Computed values

- rhombohedral LaAlO3 in R-3c, (0001)-plane biaxial strain: -1%: DFT-PBEsol lattice strain Δd/d_0 of the (0001) planes 0.489 %
- WC-type VC, (0001)-plane biaxial strain: +1%: DFT-PBEsol lattice strain Δd/d_0 of the (0001) planes -0.500 %
- MoC in P3m1, (0001)-plane biaxial strain: -1.5%: DFT (LDA) lattice strain Δd/d_0 of the (0001) planes 1.610 %
- ordered AlAs0.2Sb0.8 in R3m, (0001)-plane biaxial strain: +1%: DFT-PBEsol lattice strain Δd/d_0 of the (0001) planes -0.560 %
- TaWSSe3 in P3m1, +1.5% biaxial strain in the (0001) plane: PBE+D3(BJ) lattice strain Δd/d_0 of the (0001) planes -0.415 %
- ordered In0.5Al0.5Bi in R3m, (0001)-plane biaxial strain: +0.8%: DFT-PBEsol lattice strain Δd/d_0 of the (0001) planes -0.532 %
- Ta2NbN3 in P-62m, (0001)-plane biaxial strain: -1%: DFT-PBE lattice strain Δd/d_0 of the (0001) planes 0.359 %
- MgSc7 in P-6m2, (0001)-plane biaxial strain: -1.2%: DFT (LDA) lattice strain Δd/d_0 of the (0001) planes 0.831 %